[r2SCAN+rVV10] CaSeO4 (Cmce), N substituting for O (site 1 of 3), 1 in 16: total magnetic moment per cell = 1 μB, highest spin magnetic moment among all atomic sites = 0.626 μB
[DFT-HSE06] monoclinic In₃Ga₃AsP₅ (Pm): K_0 = 69 GPa
[DFT-r2SCAN] hexagonal LaAgPb (P6₃mc), (112̄0) slab, 9.7 Å thin film: work function φ = 3.43 eV
[DFT-HSE06] Nb₂CuC MAX phase, (112̄0) slab, 6.2 Å thin film: work function φ = 3.21 eV